Calculated properties

Within r2SCAN+rVV10, orthorhombic Cs2BiSb2 (space group Fmmm) is found to have a dNN(Sb–Sb) of 2.77 Å, a nearest-neighbour bond length d(Bi–Sb) of 2.87 Å and a nearest-neighbour bond length d(Cs–Sb) of 3.99 Å.
triclinic Sr12Mn6O23 (space group P-1) was studied in r2SCAN+U, where its shear modulus G equals 76.5 GPa, its Young's modulus (Y) equals 191 GPa, its Poisson's ratio ν equals 0.25, its density equals 5.34 g/cc, its B equals 126 GPa and its universal anisotropy index (5G_V/GR + KV/KR − 6) equals 0.04.
Within r2SCAN, Pb2Hg4O(NO3)6 (space group Fd-3m) is found to have a calculated band-gap energy of 2.51 eV.
Within r2SCAN, hexagonal TbAuIn (space group P-62m) is found to have a Bader volume averaged over Tb sites of 17.7 Å3, a Bader volume averaged over Au sites of 28.0 Å3 and a Bader volume averaged over In sites of 22.8 Å3.